DFT results

Within DFT-r2SCAN, the tetragonal CuNi₂ (001) surface (I4₁/amd) (10.5 Å film) (remark: doubtful) is found to have a degree of spin polarisation around EF of -74.45 %.

A substitutional nitrogen impurity at the oxygen site in orthorhombic La₅OSi₃ (Fmmm) (1 in 4) was studied in DFT-r2SCAN, where its doped-site bond distance d_avg, averaged over the 4 nearest neighbours equals 2.353 angstrom and its change in cell volume per atom equals 0.224 %.

Within DFT-r2SCAN, Ca3InO (Pm-3m) is found to have a lattice constant a of 4.863 angstrom.

Within r2SCANh, triclinic Al₂As₃In₆P₅ (P1) is found to have a calculated largest spacing between adjacent energy levels near the Fermi level of 1.601 eV and a calculated E_LUMO − E_HOMO of 1.601 eV.

the rhombohedral CdPb₃S₅Sn (11-20) surface (R3m) (4.1 Å film) was studied in DFT-HSE06, where its ionization potential equals 5.35 eV.

Within HSEsol, the tetragonal Mg₅Zn₄ (100) surface (I4/mmm) (4.4 Å film) (remark: doubtful: it includes the strain energy of another functional's geometry) is found to have a specific surface energy of 0.86 J/m^2.

A substitutional tin impurity at the antimony site (next to 6 Zr) in trigonal BiHfSbZr (P-3m1) (1 in 8) was studied in DFT-r2SCAN, where its lattice constant a equals 4.153 angstrom, its cell length c equals 13.63 angstrom, its doped-site bond distance d_avg, averaged over the 6 nearest neighbours equals 2.867 angstrom and its change in cell volume per atom equals 0.052 %.

the tetragonal CoMgSc₂ (110) surface (P4/mmm) (6.6 Å film) was studied in DFT-r2SCAN (remark: doubtful), where its density of states N(E) averaged over approximately EF ± 0.2 eV equals 0.667 states/eV per atom.